When Li2PaIrO6 (lithium protactinium iridium oxide) [R-3, #148] is calculated with DFT-r2SCAN, the formation energy from the elements is -2.3 eV per atom. We ran DFT-r2SCAN on Li6Nd(BO3)3 [P21/c] and found that its C46 is 11.3 GPa. When YAg2Cl5 [C2/c] is calculated with DFT-HSE06, the theoretical VBM–CBM gap is 4.2 eV. When MoOF [P3m1, #156] is calculated with r2SCAN+U+rVV10, the me* (DOS) is 11 m_e, the conduction band effective density of states Nc at room temperature is 9.2e+20 per cm³, the energy separation to the next conduction band of the same spin is 0.34 eV, the hole effective mass mp* is 9.1 m_e, the hole DOS effective mass is 18 m_e and the NV (300 K) is 1.9e+21 per cm³. When MgSnO3 (magnesium tin oxide) [Pnma, #62] is calculated with DFT-r2SCAN, the tin 5s occupation number per atom is 0.6, the normalized first moment of the occupied Sn 5s projected density of states about the VBM is -6.31 eV, the tin 5p occupation number per atom is 0.9, the normalized first moment of the occupied Sn 5p projected density of states about the VBM is -3.64 eV, the oxygen 2p occupation number per atom is 5.2 and the normalized first moment of the occupied O 2p projected density of states about the VBM is -1.95 eV. When Mn3Fe [Cmmm] is calculated with DFT-r2SCAN, the volume is 14 Å³ per atom. We ran r2SCAN+rVV10 on Ga3PTe3 [Cm, #8] and found that its density of states at the Fermi level with spin-orbit coupling is 0.005 per eV per atom. When RbAuSe (rubidium gold selenide) [Cmcm, #63] is calculated with DFT-HSE06, the theoretical min. direct gap is 2.99 eV, the theoretical electronic band gap Eg with SOC included is 2.55 eV and the theoretical min. direct gap (incl. SOC) is 2.88 eV. We ran DFT-r2SCAN on the Ta-V-Mo compound Ta4VMo5 [P4/mmm, #123] and found that its Re(ε) at 633 nm is -2.0 and its imaginary dielectric function ε2(633 nm) is 18. When the Sr-Pt-Ga compound Sr3Pt8Ga [R3m, #160] is calculated with DFT-r2SCAN, the Re(ε) at 633 nm is 0.78 and the imaginary dielectric function ε2(633 nm) is 23. When ScCrI6 [P-31m] is calculated with r2SCAN+U+rVV10, the electron band mass is 9.00 m_e. We ran DFT-r2SCAN on the La-Mg-Ni compound La3Mg2Ni4 [C2/m, #12] and found that its interband ε2 at 0.5 eV is 70, its interband ε2 at 0.75 eV is 55, its interband ε2 at 1 eV is 42, its interband ε2 at 1.25 eV is 34, its interband ε2 at 1.5 eV is 27 and its interband ε2 at 2 eV is 19. When the Er-Pt compound Er5Pt4 [Pnma, #62] is calculated with DFT-r2SCAN, the volume is 22 Å³ per atom. When La6BiSb2As3 [C2/m, #12] is calculated with r2SCAN+rVV10, the Bi-site Vzz is -1.36 ×10²¹ V/m², the asymmetry parameter η of the Bi EFG tensor is 0.36, the magnitude of the Bi quadrupole coupling constant is 13.9 MHz, the highest Bi NQR frequency is 2.28 MHz, the Sb-site Vzz is 0.11 ×10²¹ V/m² and the asymmetry parameter η of the Sb EFG tensor is 0.72. We ran DFT-r2SCAN on the Fe-Rh-Ir compound FeRh2Ir8 [C2/m, #12] and found that its volume dependence of the magnetic moment, ∂ln m/∂ln V is 1.00 and its hydrostatic bulk modulus is 333 GPa. When C12H22Br2MgN10O6 [P-1, #2] is calculated with r2SCAN+rVV10, the C45 is 2.0 GPa, the C46 is 0.3 GPa and the C56 is 1.0 GPa.